Formula  Space group  Method  Crystal density [g/cm3]  Cohesive energy per atom [eV/atom]
Al(SeO3)Cl·6H2O  R3, #146  r2SCAN+rVV10  2.40  3.82